Computed values

Q: What does HSE06 give for trigonal Cu4 S1 Se1 Te2 (P3m1, #156) (+2% biaxial strain in the (10-10) plane)?
A: The density of states within about 0.2 eV of the Fermi level is 0.486 states/eV per atom, the energy relative to the unstrained cell is -1.701 meV/atom and the mean in-plane stress, positive in tension is -0.575 GPa.

Q: What does r2SCAN give for orthorhombic Al1 Au1 Ga2 Ge2 Sc3 (Amm2, #38)?
A: The density of states within about 0.2 eV of the Fermi level is 0.419 states/eV per atom.

Task: estimate the evGW0@r2SCAN result for CaTiO3 (Imma).
Answer: calculated smallest direct gap 4.380 eV
Measurements on CaTiO3 (orthorhombic perovskite, Pnma) find a smallest direct gap of 3.5 eV (Gamma-Gamma, approximate).

Task: estimate the SCAN result for rhombohedral Au1 Sc1 Se2 (R-3m, #166).
Answer: energy of formation -1.17 eV per atom

Q: What does r2SCAN+D3(BJ) give for rhombohedral La2 Mg1 O6 Ti1 (R-3, #148)?
A: The static permittivity is 40.6.
In the lab, La(Mg0.5Ti0.5)O3 (alloy, cubic) shows a static permittivity of 26.5.

Q: What does r2SCAN give for BaSrIn2 (P4/mmm)?
A: The calculated band gap is 0.00 eV.

Q: What does HISS+SOC give for LaRhZnGe2 (I-4m2)?
A: The calculated band gap is 0.00 eV.

Task: estimate the PBEsol result for Ba5SSe4 (Immm).
Answer: hole mass (harmonic mean over directions) 0.479 m_e, shear modulus (Hill average) 23.36 GPa, Young's modulus (Hill average) 58.98 GPa, Poisson's ratio (Hill average) 0.262 and longitudinal speed of sound in a polycrystal 3.811 km/s

Q: What does PBEsol+DMFT give for monoclinic Co6 Lu3 Sc1 Ti2 (Cm, #8)?
A: The largest lasting moment of a d shell in the paramagnet is 0.334 μB, the largest instantaneous moment of a d shell is 1.604 μB and the mass enhancement of the quasiparticles is 1.545.

Task: estimate the PBEsol result for InAlBP3 (Pmn21).
Answer: bulk modulus 91 GPa

Task: estimate the r2SCAN result for MgZnHgO3 (P2/m) (remark: without LO-TO splitting).
Answer: top optical phonon 690 cm⁻¹

Q: What does PBEsol+SOC give for CoIrPt4 (C2/m)?
A: The density of states within about 0.4 eV of the Fermi level is 1.282 states/eV per atom, the largest spin moment on one atom is 1.917 μB and the largest orbital moment on one atom, in size is 0.031 μB.

Q: What does r2SCAN give for orthorhombic C4 Hf2 Nb1 Ta1 (Cmmm, #65)?
A: The density of states within about 0.2 eV of the Fermi level is 0.270 states/eV per atom.

Task: estimate the PBEsol result for Cu2SnTe3 (Imm2) (at 1.5 GPa) (remark: without LO-TO splitting).
Answer: top optical phonon 196 cm⁻¹

Task: estimate the PBEsol+D3(BJ) result for Sn7Ge4Si (P3m1).
Answer: density of states within about 0.4 eV of the Fermi level 0.131 states/eV per atom

Q: What does HSE06 give for monoclinic Hg2 Mg1 S3 Te1 Zn1 (Cm, #8)?
A: The calculated band gap is 1.43 eV.

Q: What does HISS+SOC give for tetragonal Ag1 Ta1 Zr1 (P4/nmm, #129)?
A: The density of states within about 0.2 eV of the Fermi level is 0.728 states/eV per atom.

Q: What does r2SCAN give for tetragonal Hf1 N4 Ta2 V1 (P4mm, #99)?
A: The energy of formation is -1.24 eV per atom.

Task: estimate the r2SCAN+rVV10 result for monoclinic S2 Se2 Sn1 Ta1 (C2/m, #12).
Answer: volume 22.5 Å³ per atom

Task: estimate the PBEsol result for tetragonal In1 Zr3 (I4/mmm, #139).
Answer: resistivity times mean free path, ρλ (in the basal plane) 10.21 10⁻¹⁶ Ω m² and resistivity times mean free path, ρλ (along c) 20.41 10⁻¹⁶ Ω m²

Task: estimate the PBEsol result for rhombohedral In3 N1 O3 (R-3m, #166).
Answer: volume 13.7 Å³ per atom

Task: estimate the PBEsol result for rhombohedral potassium germyl (R3m, #160).
Answer: hole mass (harmonic mean over directions) 0.424 m_e, elastic constant C11 15.33 GPa, elastic constant C12 10.26 GPa, elastic constant C13 9.64 GPa and elastic constant C33 35.84 GPa

Task: estimate the r2SCAN+D3(BJ)-ATM result for Cs2AgAuCd2Se4 (C2/m).
Answer: mean electron mass 0.31 electron masses

Task: estimate the PBEsol result for L12 TaRh3 (Pm-3m) (+4.5% shear strain between [110] and [001]).
Answer: density of states within about 0.2 eV of the Fermi level 0.525 states/eV per atom, mean Fermi velocity 5.325 10⁵ m/s, energy relative to the unstrained cell 19.02 meV/atom and shear stress 9.504 GPa